When a H interstitial defect (H<sub>i</sub>) in beta-Ga<sub>2</sub>O<sub>3</sub> is calculated with DD-RSH-CAM, the distance from the H atom to its nearest neighbour, O (charge +1) is 1.07 Å and the distance from the H atom to its nearest neighbour, Ga (charge -1) is 1.69 Å.
When a H interstitial defect (H<sub>i</sub>) in triclinic ordered Hf<sub>0.5</sub>Zr<sub>0.5</sub>O<sub>2</sub> in P-1 (an ordered alloy) is calculated with HSE06, the distance from the H atom to its nearest neighbour, O (charge +1) is 0.98 Å and the distance from the H atom to its nearest neighbour, Hf (charge -1) is 2.01 Å.
When a H interstitial defect (H<sub>i</sub>) in rutile TiO<sub>2</sub> is calculated with r²SCAN, the distance from the H atom to its nearest neighbour, O (charge +1) is 0.98 Å and the distance from the H atom to its nearest neighbour, O (charge 0) is 0.98 Å.
When a H interstitial defect (H<sub>i</sub>) in ceria (CeO<sub>2</sub>) is calculated with DD-RSH-CAM, the distance from the H atom to its nearest neighbour, O (charge +1) is 0.96 Å, the distance from the H atom to its nearest neighbour, O (charge 0) is 0.96 Å and the distance from the H atom to its nearest neighbour, O (charge -1) is 2.43 Å.
When H at the O position (H<sub>O</sub>) in t-HfO<sub>2</sub> is calculated with r²SCAN, the distance from the H atom to its nearest neighbour, O (charge +3) is 0.98 Å and the displacement of the H atom from the lattice site (charge +3) is 2.01 Å.
When a H interstitial defect (H<sub>i</sub>) in cubic perovskite TiSrO<sub>3</sub> is calculated with r²SCAN, the distance from the H atom to its nearest neighbour, O (charge +1) is 0.97 Å.
When a H interstitial defect (H<sub>i</sub>) in cubic Dy<sub>2</sub>O<sub>3</sub> is calculated with DD-RSH-CAM (remark: this charge state isn't settled), the distance from the H atom to its nearest neighbour, O (charge +1) is 0.97 Å and the distance from the H atom to its nearest neighbour, Dy (charge -1) is 2.30 Å.
We ran r²SCAN on a H interstitial defect (H<sub>i</sub>) in normal spinel Al<sub>2</sub>MgO<sub>4</sub> and found that its distance from the H atom to its nearest neighbour, O (charge +1) is 0.99 Å.
When a H interstitial defect (H<sub>i</sub>) in hexagonal La<sub>2</sub>O<sub>3</sub> is calculated with HSE06 (remark: this charge state isn't settled), the distance from the H atom to its nearest neighbour, O (charge +1) is 0.97 Å and the distance from the H atom to its nearest neighbour, O (charge -1) is 2.56 Å.
We ran r²SCAN on a H interstitial defect (H<sub>i</sub>) in c-In<sub>2</sub>O<sub>3</sub> and found that its distance from the H atom to its nearest neighbour, O (charge +1) is 1.00 Å.
When a H interstitial defect (H<sub>i</sub>) in α-quartz SiO<sub>2</sub> is calculated with r²SCAN, the distance from the H atom to its nearest neighbour, O (charge +1) is 1.05 Å and the distance from the H atom to its nearest neighbour, Si (charge -1) is 1.52 Å.
When a H interstitial defect (H<sub>i</sub>) in rutile SnO<sub>2</sub> in P4<sub>2</sub>/mnm is calculated with DD-RSH-CAM, the distance from the H atom to its nearest neighbour, O (charge +1) is 0.96 Å.
We ran DD-RSH-CAM on a H interstitial defect (H<sub>i</sub>) in rhombohedral ordered PbZr<sub>0.5</sub>Ti<sub>0.5</sub>O<sub>3</sub> in R3m and found that its distance from the H atom to its nearest neighbour, O (charge +1) is 0.97 Å, its distance from the H atom to its nearest neighbour, O (charge 0) is 0.96 Å and its distance from the H atom to its nearest neighbour, Zr (charge -1) is 1.94 Å.
When a H interstitial defect (H<sub>i</sub>) in monoclinic WO<sub>3</sub> in P2<sub>1</sub>/c is calculated with DD-RSH-CAM, the distance from the H atom to its nearest neighbour, O (charge +1) is 0.98 Å and the distance from the H atom to its nearest neighbour, O (charge 0) is 0.96 Å.
We ran r²SCAN on a H interstitial defect (H<sub>i</sub>) in rutile GeO<sub>2</sub> in P4<sub>2</sub>/mnm and found that its distance from the H atom to its nearest neighbour, O (charge +1) is 1.01 Å.